* gas-phase reaction W(NEtMe)6 → W(NHMe)(NEtMe)5 + C2H4: transition-state theory on ωB97M-V//PBE0-D3(BJ) (remark: not checked against measurements) log10 of the high-pressure-limit unimolecular rate constant k∞ in s⁻¹ at 200 °C -17.7, log10 of the high-pressure-limit unimolecular rate constant k∞ in s⁻¹ at 300 °C -12.3, log10 of the high-pressure-limit unimolecular rate constant k∞ in s⁻¹ at 400 °C -8.5
* gas-phase reaction Ti(NMe2)3(O2CH) → TiH(NMe2)3 + CO2: transition-state theory on ωB97M-V//PBE0-D3(BJ) (remark: not checked against measurements) log10 of the high-pressure-limit unimolecular rate constant k∞ in s⁻¹ at 200 °C -6.0, log10 of the high-pressure-limit unimolecular rate constant k∞ in s⁻¹ at 300 °C -2.6, log10 of the high-pressure-limit unimolecular rate constant k∞ in s⁻¹ at 400 °C -0.2
* the gas-phase reaction Nb(OMe)5 → NbH(OMe)4 + HCHO: transition-state theory on PBE0-D3(BJ) (remark: not checked against measurements; the saddle lies below the separated products) log10 of the high-pressure-limit unimolecular rate constant k∞ in s⁻¹ at 200 °C -9.0, log10 of the high-pressure-limit unimolecular rate constant k∞ in s⁻¹ at 300 °C -5.1, log10 of the high-pressure-limit unimolecular rate constant k∞ in s⁻¹ at 400 °C -2.3
* gas-phase reaction Zr(tBu)(OMe)3 → ZrH(OMe)3 + Me2C=CH2: transition-state theory on PBE0-D3(BJ) (remark: not checked against measurements) log10 of the high-pressure-limit unimolecular rate constant k∞ in s⁻¹ at 200 °C -2.2, log10 of the high-pressure-limit unimolecular rate constant k∞ in s⁻¹ at 300 °C 0.5, log10 of the high-pressure-limit unimolecular rate constant k∞ in s⁻¹ at 400 °C 2.5
* gas-phase reaction GeEtCl3 → GeHCl3 + C2H4: transition-state theory on r2SCAN-D4//PBE0-D3(BJ) (remark: not checked against measurements) log10 of the high-pressure-limit unimolecular rate constant k∞ in s⁻¹ at 200 °C -25.9, log10 of the high-pressure-limit unimolecular rate constant k∞ in s⁻¹ at 300 °C -19.2, log10 of the high-pressure-limit unimolecular rate constant k∞ in s⁻¹ at 400 °C -14.4
* gas-phase reaction TaHCl4 → TaCl3 + HCl: transition-state theory on ωB97M(2)//PBE0-D3(BJ) (remark: not checked against measurements; the program warned about an electronic state) log10 of the high-pressure-limit unimolecular rate constant k∞ in s⁻¹ at 200 °C -12.8, log10 of the high-pressure-limit unimolecular rate constant k∞ in s⁻¹ at 300 °C -8.2, log10 of the high-pressure-limit unimolecular rate constant k∞ in s⁻¹ at 400 °C -5.0
* gas-phase reaction InMe2(vinyl) → InHMe2 + C2H2: transition-state theory on PBE0-D3(BJ) (remark: not checked against measurements) log10 of the high-pressure-limit unimolecular rate constant k∞ in s⁻¹ at 200 °C -11.3, log10 of the high-pressure-limit unimolecular rate constant k∞ in s⁻¹ at 300 °C -7.0, log10 of the high-pressure-limit unimolecular rate constant k∞ in s⁻¹ at 400 °C -3.9
* the gas-phase reaction BMe2(OiPr) → BMe2(OH) + propene: transition-state theory on ωB97M(2)//PBE0-D3(BJ) (remark: not checked against measurements) log10 of the high-pressure-limit unimolecular rate constant k∞ in s⁻¹ at 200 °C -14.9, log10 of the high-pressure-limit unimolecular rate constant k∞ in s⁻¹ at 300 °C -9.8, log10 of the high-pressure-limit unimolecular rate constant k∞ in s⁻¹ at 400 °C -6.3
* gas-phase reaction TaH(NMe2)4 → Ta(NMe2)3 + HNMe2: transition-state theory on ωB97M(2)//PBE0-D3(BJ) (remark: not checked against measurements; the saddle lies below the separated products) log10 of the high-pressure-limit unimolecular rate constant k∞ in s⁻¹ at 200 °C -9.5, log10 of the high-pressure-limit unimolecular rate constant k∞ in s⁻¹ at 300 °C -5.5, log10 of the high-pressure-limit unimolecular rate constant k∞ in s⁻¹ at 400 °C -2.7
* gas-phase reaction PbH2 → Pb + H2: transition-state theory on PBE0-D3(BJ) (remark: not checked against measurements; the products need a change of spin) log10 of the high-pressure-limit unimolecular rate constant k∞ in s⁻¹ at 200 °C 3.2, log10 of the high-pressure-limit unimolecular rate constant k∞ in s⁻¹ at 300 °C 4.9, log10 of the high-pressure-limit unimolecular rate constant k∞ in s⁻¹ at 400 °C 6.2
* gas-phase reaction AlMe2(NEtMe) → AlMe2(NHMe) + C2H4: transition-state theory on r2SCAN-D4//ωB97M-V (remark: not checked against measurements) log10 of the high-pressure-limit unimolecular rate constant k∞ in s⁻¹ at 200 °C -18.1, log10 of the high-pressure-limit unimolecular rate constant k∞ in s⁻¹ at 300 °C -12.5, log10 of the high-pressure-limit unimolecular rate constant k∞ in s⁻¹ at 400 °C -8.6
* the gas-phase reaction Zr(nPr)Cl3 → ZrHCl3 + propene: transition-state theory on CCSD(T)//PBE0-D3(BJ) (remark: not checked against measurements; the saddle lies below the separated products) log10 of the high-pressure-limit unimolecular rate constant k∞ in s⁻¹ at 200 °C 0.6, log10 of the high-pressure-limit unimolecular rate constant k∞ in s⁻¹ at 300 °C 2.7, log10 of the high-pressure-limit unimolecular rate constant k∞ in s⁻¹ at 400 °C 4.3
* gas-phase reaction InMe2(NiPr2) → InMe2(NHiPr) + propene: transition-state theory on PBE0-D3(BJ) (remark: not checked against measurements) log10 of the high-pressure-limit unimolecular rate constant k∞ in s⁻¹ at 200 °C -15.7, log10 of the high-pressure-limit unimolecular rate constant k∞ in s⁻¹ at 300 °C -10.6, log10 of the high-pressure-limit unimolecular rate constant k∞ in s⁻¹ at 400 °C -7.0
* gas-phase reaction Nb(OEt)5 → NbH(OEt)4 + MeCHO: transition-state theory on r2SCAN-D4//PBE0-D3(BJ) (remark: not checked against measurements; the saddle lies below the separated products) log10 of the high-pressure-limit unimolecular rate constant k∞ in s⁻¹ at 200 °C -5.7, log10 of the high-pressure-limit unimolecular rate constant k∞ in s⁻¹ at 300 °C -2.3, log10 of the high-pressure-limit unimolecular rate constant k∞ in s⁻¹ at 400 °C 0.0
* gas-phase reaction SiH3Cl → SiH2 + HCl: transition-state theory on ωB97M(2)//ωB97M-V (remark: not checked against measurements; the saddle lies below the separated products) log10 of the high-pressure-limit unimolecular rate constant k∞ in s⁻¹ at 200 °C -20.4, log10 of the high-pressure-limit unimolecular rate constant k∞ in s⁻¹ at 300 °C -14.3, log10 of the high-pressure-limit unimolecular rate constant k∞ in s⁻¹ at 400 °C -10.0
* the gas-phase reaction Lu(NEtMe)3 → LuH(NEtMe)2 + MeN=CHMe: transition-state theory on CCSD(T)//PBE0-D3(BJ) (remark: not checked against measurements; the saddle lies below the separated products) log10 of the high-pressure-limit unimolecular rate constant k∞ in s⁻¹ at 200 °C 0.7, log10 of the high-pressure-limit unimolecular rate constant k∞ in s⁻¹ at 300 °C 4.2, log10 of the high-pressure-limit unimolecular rate constant k∞ in s⁻¹ at 400 °C 6.7
* the gas-phase reaction ZrCp2(OtBu)2 → ZrCp2(OH)(OtBu) + Me2C=CH2: transition-state theory on PBE0-D3(BJ) (remark: not checked against measurements) log10 of the high-pressure-limit unimolecular rate constant k∞ in s⁻¹ at 200 °C -14.3, log10 of the high-pressure-limit unimolecular rate constant k∞ in s⁻¹ at 300 °C -9.4, log10 of the high-pressure-limit unimolecular rate constant k∞ in s⁻¹ at 400 °C -6.0
* gas-phase reaction Be(OEt)2 → Be(OH)(OEt) + C2H4: transition-state theory on r2SCAN-D4//PBE0-D3(BJ) (remark: not checked against measurements) log10 of the high-pressure-limit unimolecular rate constant k∞ in s⁻¹ at 200 °C -14.7, log10 of the high-pressure-limit unimolecular rate constant k∞ in s⁻¹ at 300 °C -9.7, log10 of the high-pressure-limit unimolecular rate constant k∞ in s⁻¹ at 400 °C -6.2
* gas-phase reaction Zr(NMe2)3(OtBu) → Zr(NMe2)3(OH) + Me2C=CH2: transition-state theory on ωB97M(2)//PBE0-D3(BJ) (remark: not checked against measurements) log10 of the high-pressure-limit unimolecular rate constant k∞ in s⁻¹ at 200 °C -15.1, log10 of the high-pressure-limit unimolecular rate constant k∞ in s⁻¹ at 300 °C -10.0, log10 of the high-pressure-limit unimolecular rate constant k∞ in s⁻¹ at 400 °C -6.5
* gas-phase reaction TiEtCl3 → TiHCl3 + C2H4: transition-state theory on ωB97M(2)//PBE0-D3(BJ) (remark: not checked against measurements; the saddle lies below the separated products) log10 of the high-pressure-limit unimolecular rate constant k∞ in s⁻¹ at 200 °C -3.0, log10 of the high-pressure-limit unimolecular rate constant k∞ in s⁻¹ at 300 °C -0.2, log10 of the high-pressure-limit unimolecular rate constant k∞ in s⁻¹ at 400 °C 1.8
* gas-phase reaction Ta(NEt2)5 → TaH(NEt2)4 + EtN=CHMe: transition-state theory on PBE0-D3(BJ) (remark: not checked against measurements) log10 of the high-pressure-limit unimolecular rate constant k∞ in s⁻¹ at 200 °C -4.2, log10 of the high-pressure-limit unimolecular rate constant k∞ in s⁻¹ at 300 °C -1.2, log10 of the high-pressure-limit unimolecular rate constant k∞ in s⁻¹ at 400 °C 1.0
* gas-phase reaction Se(NEtMe)2 → Se(NHMe)(NEtMe) + C2H4: transition-state theory on r2SCAN-D4//PBE0-D3(BJ) (remark: not checked against measurements) log10 of the high-pressure-limit unimolecular rate constant k∞ in s⁻¹ at 200 °C -13.9, log10 of the high-pressure-limit unimolecular rate constant k∞ in s⁻¹ at 300 °C -9.2, log10 of the high-pressure-limit unimolecular rate constant k∞ in s⁻¹ at 400 °C -5.8
* gas-phase reaction Zr(NEtMe)4 → ZrH(NEtMe)3 + MeN=CHMe: transition-state theory on ωB97M-V//PBE0-D3(BJ) (remark: not checked against measurements; the saddle lies below the separated products) log10 of the high-pressure-limit unimolecular rate constant k∞ in s⁻¹ at 200 °C -4.4, log10 of the high-pressure-limit unimolecular rate constant k∞ in s⁻¹ at 300 °C -1.4, log10 of the high-pressure-limit unimolecular rate constant k∞ in s⁻¹ at 400 °C 0.8
* gas-phase reaction InH2(NEt2) → InH + HNEt2: transition-state theory on PBE0-D3(BJ) (remark: not checked against measurements) log10 of the high-pressure-limit unimolecular rate constant k∞ in s⁻¹ at 200 °C -7.0, log10 of the high-pressure-limit unimolecular rate constant k∞ in s⁻¹ at 300 °C -3.5, log10 of the high-pressure-limit unimolecular rate constant k∞ in s⁻¹ at 400 °C -1.0
* the gas-phase reaction ZnH(OMe) → Zn + MeOH: transition-state theory on ωB97M-V//PBE0-D3(BJ) (remark: not checked against measurements) log10 of the high-pressure-limit unimolecular rate constant k∞ in s⁻¹ at 200 °C -15.6, log10 of the high-pressure-limit unimolecular rate constant k∞ in s⁻¹ at 300 °C -10.5, log10 of the high-pressure-limit unimolecular rate constant k∞ in s⁻¹ at 400 °C -6.8
* gas-phase reaction Si(NHiPr)(NMe2)3 → Si(NH2)(NMe2)3 + propene: transition-state theory on PBE0-D3(BJ) (remark: not checked against measurements) log10 of the high-pressure-limit unimolecular rate constant k∞ in s⁻¹ at 200 °C -18.8, log10 of the high-pressure-limit unimolecular rate constant k∞ in s⁻¹ at 300 °C -13.2, log10 of the high-pressure-limit unimolecular rate constant k∞ in s⁻¹ at 400 °C -9.2
* gas-phase reaction AsH2(OMe) → AsH3 + HCHO: transition-state theory on PBE0-D3(BJ) (remark: not checked against measurements) log10 of the high-pressure-limit unimolecular rate constant k∞ in s⁻¹ at 200 °C -17.9, log10 of the high-pressure-limit unimolecular rate constant k∞ in s⁻¹ at 300 °C -12.5, log10 of the high-pressure-limit unimolecular rate constant k∞ in s⁻¹ at 400 °C -8.6
* the gas-phase reaction SbH2Me → SbH + CH4: transition-state theory on CCSD(T)//PBE0-D3(BJ) (remark: not checked against measurements; the products need a change of spin) log10 of the high-pressure-limit unimolecular rate constant k∞ in s⁻¹ at 200 °C -7.1, log10 of the high-pressure-limit unimolecular rate constant k∞ in s⁻¹ at 300 °C -3.5, log10 of the high-pressure-limit unimolecular rate constant k∞ in s⁻¹ at 400 °C -0.9
* gas-phase reaction AsH2(vinyl) → AsH + C2H4: transition-state theory on PBE0-D3(BJ) (remark: not checked against measurements; the products need a change of spin) log10 of the high-pressure-limit unimolecular rate constant k∞ in s⁻¹ at 200 °C -4.6, log10 of the high-pressure-limit unimolecular rate constant k∞ in s⁻¹ at 300 °C -1.5, log10 of the high-pressure-limit unimolecular rate constant k∞ in s⁻¹ at 400 °C 0.8
* gas-phase reaction AlH2(tBu) → AlH + isobutane: transition-state theory on CCSD(T)//PBE0-D3(BJ) (remark: not checked against measurements) log10 of the high-pressure-limit unimolecular rate constant k∞ in s⁻¹ at 200 °C -13.0, log10 of the high-pressure-limit unimolecular rate constant k∞ in s⁻¹ at 300 °C -8.5, log10 of the high-pressure-limit unimolecular rate constant k∞ in s⁻¹ at 400 °C -5.3
* the gas-phase reaction InCl2(NMe2) → InHCl2 + MeN=CH2: transition-state theory on PBE0-D3(BJ) (remark: not checked against measurements) log10 of the high-pressure-limit unimolecular rate constant k∞ in s⁻¹ at 200 °C -4.7, log10 of the high-pressure-limit unimolecular rate constant k∞ in s⁻¹ at 300 °C -1.5, log10 of the high-pressure-limit unimolecular rate constant k∞ in s⁻¹ at 400 °C 0.8
* gas-phase reaction BCl2(NEt2) → BCl2(NHEt) + C2H4: transition-state theory on ωB97M-V//PBE0-D3(BJ) (remark: not checked against measurements) log10 of the high-pressure-limit unimolecular rate constant k∞ in s⁻¹ at 200 °C -24.0, log10 of the high-pressure-limit unimolecular rate constant k∞ in s⁻¹ at 300 °C -17.3, log10 of the high-pressure-limit unimolecular rate constant k∞ in s⁻¹ at 400 °C -12.6